DFT results

dication [Ir(C5H7O2)(H2O)4]²⁺ in water, octahedral, singlet, ligand bound by 2 carbonyl O; ligand, in any protonation state: acetylacetonate by B3LYP-D4/C-PCM with no outer waters -> internuclear distance between the most positively charged H and the O bonded to it 0.975 angstrom, ZPE 570.2 kJ mol⁻¹, ligancy of Ir 6
aqueous [VO(C6H5O2)2(H2O)2]⁺, distorted octahedral, singlet, ligand bound by 2 phenolic O and 1 phenolic OH, protonated at coordinated phenolic O and phenolic O; ligand, in any protonation state: catecholate by B3LYP-D4/C-PCM with no outer waters -> internuclear distance between the most positively charged H and the O bonded to it 0.973 angstrom, ZPE 664.5 kJ mol⁻¹, ligancy of V 6
aqueous [NbO(H2PO4)2(OH)(H2O)2], distorted octahedral, singlet, ligand bound by 2 phosphoryl O, protonated at phosphoryl O ×4; ligand, in any protonation state: phosphate by B3LYP-D4/C-PCM with no outer waters -> internuclear distance between the most positively charged H and the O bonded to it 0.973 angstrom, ZPE 377.9 kJ mol⁻¹, ligancy of Nb 6
aqueous [Sn(C2H3O2)(OH)(H2O)], distorted trigonal pyramidal, singlet, ligand bound by 1 carboxyl O; ligand, in any protonation state: acetate by B3LYP-D4/C-PCM with no outer waters -> internuclear distance between the most positively charged H and the O bonded to it 0.972 angstrom, ZPE 228.3 kJ mol⁻¹, ligancy of Sn 3
dication [Ce(C6H4NO2)(H2O)7]²⁺ in water, capped square antiprismatic, doublet, ligand bound by 1 carboxyl O and 1 ring N; ligand, in any protonation state: picolinate by B3LYP-D4/C-PCM with no outer waters -> internuclear distance between the most positively charged H and the O bonded to it 0.970 angstrom, ZPE 678.9 kJ mol⁻¹, ligancy of Ce 9
aqueous [Cu(C8H4O4)(H2O)5], octahedral, doublet, ligand bound by 1 carboxyl O; ligand, in any protonation state: phthalate by B3LYP-D4/C-PCM with no outer waters -> internuclear distance between the most positively charged H and the O bonded to it 0.972 angstrom, ZPE 603.4 kJ mol⁻¹, ligancy of Cu 6
aqueous [Ce(H2NSO3)(H2O)8]²⁺, tricapped trigonal prismatic, doublet, ligand bound by 1 sulfuryl O; ligand, in any protonation state: sulfamate by B3LYP-D4/C-PCM with no outer waters -> internuclear distance between the most positively charged H and the O bonded to it 0.970 angstrom, ZPE 612.0 kJ mol⁻¹, ligancy of Ce 9
[Cu(C9H6NO)(H2O)4]⁺ cation in water, octahedral, doublet, ligand bound by 1 phenolic O and 1 ring N; ligand, in any protonation state: 8-hydroxyquinolinate by B3LYP-D4/C-PCM with no outer waters -> internuclear distance between the most positively charged H and the O bonded to it 0.972 angstrom, ZPE 593.9 kJ mol⁻¹, ligancy of Cu 6
[Ba(HO2)(H2O)8]⁺ cation in water, capped square antiprismatic, singlet, ligand bound by 1 OH, protonated at coordinated O; ligand, in any protonation state: peroxide by B3LYP-D4/C-PCM with no outer waters -> internuclear distance between the most positively charged H and the O bonded to it 0.970 angstrom, ZPE 529.8 kJ mol⁻¹, ligancy of Ba 9
dication [Hf(C4H4O5)(H2O)5]²⁺ in water, dodecahedral, singlet, ligand bound by 1 alcohol O and 2 carboxyl O, protonated at carboxyl O; ligand, in any protonation state: L-malate by B3LYP-D4/C-PCM with no outer waters -> internuclear distance between the most positively charged H and the O bonded to it 0.971 angstrom, ZPE 560.3 kJ mol⁻¹, ligancy of Hf 8
[Co(C7H3NO4)(H2O)3] in water, distorted octahedral, quartet, ligand bound by 2 carboxyl O and 1 ring N; ligand, in any protonation state: dipicolinate by B3LYP-D4/C-PCM with no outer waters -> internuclear distance between the most positively charged H and the O bonded to it 0.971 angstrom, ZPE 443.5 kJ mol⁻¹, ligancy of Co 6
dication [Mn(C2H3O2)(H2O)5]²⁺ in water, octahedral, quintet, ligand bound by 1 carboxyl O; ligand, in any protonation state: acetate by B3LYP-D4/C-PCM with no outer waters -> internuclear distance between the most positively charged H and the O bonded to it 0.975 angstrom, ZPE 459.7 kJ mol⁻¹, ligancy of Mn 6